DFT results

r2SCAN+rVV10 shifted to the HSE06 gap predicts that trigonal Nb3SeBr7 in No. 156 has a n(E ⊥ c) at 589 nm of 2.45 and a RI at 589 nm (along c) of 3.07. r2SCAN+rVV10 shifted to the HSE06 gap gives Cs4Dy3HoSe8 in R-3m a n(E ⊥ c) at 589 nm of 2.47 and a RI at 589 nm (along c) of 2.37. r2SCAN shifted to the HSE06 gap predicts that monoclinic NaBiC2O6 in No. 15 has an index of refraction at 589 nm for light polarized 25° from the c-axis of 1.71, a refractive index at 589 nm for light polarized along b of 1.91 and a refractive index for 589 nm light polarised at an angle of 43° to the a-axis of 1.96. r2SCAN shifted to the HSE06 gap gives tetragonal PuGdO4 in No. 141 a n(E ⊥ c) at 589 nm of 2.88 and a RI at 589 nm (along c) of 3.45. r2SCAN shifted to the HSE06 gap gives monoclinic Ag5TbBa2S6 in No. 12 a refractive index at 589 nm for light polarized along b of 2.64, a refractive index for 589 nm light polarised at an angle of 29° to the a-axis of 2.70 and an index of refraction at 589 nm for light polarized 35° from the c-axis of 2.74. r2SCAN shifted to the HSE06 gap predicts that orthorhombic Na2SiN2 in No. 60 has a refractive index at 589 nm for light polarized along a of 1.82, a refractive index at 589 nm for light polarized along b of 1.88 and a RI at 589 nm (along c) of 1.96. r2SCAN+U shifted to the HSE06 gap gives triclinic URb2BrCl6 in No. 1 an index of refraction at 589 nm for light polarized 6° from the c-axis of 1.47, a refractive index for 589 nm light polarised at an angle of 25° to the a-axis of 1.50 and an index of refraction at 27° to the b-axis for a wavelength of 589 nm of 1.67. r2SCAN shifted to the HSE06 gap predicts that Rb2NiIO6 in C2/m has a principal refractive index at 589 nm (axis close to the bc-plane normal) of 1.75, a refractive index at 589 nm for light polarized along b of 1.77 and an index of refraction at 589 nm for light polarized 8° from the c-axis of 2.11. r2SCAN+U shifted to the HSE06 gap gives La3FeO6 in Cmc21 a refractive index at 589 nm for light polarized along a of 2.03, a refractive index at 589 nm for light polarized along b of 2.03 and a RI at 589 nm (along c) of 2.05. r2SCAN+rVV10 shifted to the HSE06 gap gives triclinic C24H24N2O2 in No. 2 an index of refraction at 47° to the b-axis for a wavelength of 589 nm of 1.61, a refractive index for 589 nm light polarised at an angle of 11° to the a-axis of 1.86 and an index of refraction at 589 nm for light polarized 34° from the c-axis of 1.98. r2SCAN+U shifted to the HSE06 gap gives Sr2BiNiO6 in I4/m a n(E ⊥ c) at 589 nm of 3.62 and a RI at 589 nm (along c) of 2.58. r2SCAN+U shifted to the HSE06 gap predicts that rhombohedral Ba3FeB3O9 in No. 148 has a n(E ⊥ c) at 589 nm of 1.85 and a RI at 589 nm (along c) of 1.88. r2SCAN shifted to the HSE06 gap with spin–orbit coupling gives monoclinic PbSrI4 in No. 10 a refractive index for 589 nm light polarised at an angle of 4° to the a-axis of 2.33, a refractive index at 589 nm for light polarized nearly perpendicular to the ab plane of 2.37 and a refractive index at 589 nm for light polarized along b of 2.43. r2SCAN shifted to the HSE06 gap gives orthorhombic BaK5H7 in No. 63 a refractive index at 589 nm for light polarized along a of 1.71, a refractive index at 589 nm for light polarized along b of 1.69 and a RI at 589 nm (along c) of 1.68. r2SCAN shifted to the HSE06 gap gives Ag2HgGeF8 in P2/m an index of refraction at 589 nm for light polarized 43° from the c-axis of 1.56, a refractive index at 589 nm for light polarized along b of 1.61 and a refractive index for 589 nm light polarised at an angle of 46° to the a-axis of 1.70. r2SCAN shifted to the HSE06 gap predicts that Li5CuO2S in P4/mmm has a n(E ⊥ c) at 589 nm of 1.96 and a RI at 589 nm (along c) of 1.92.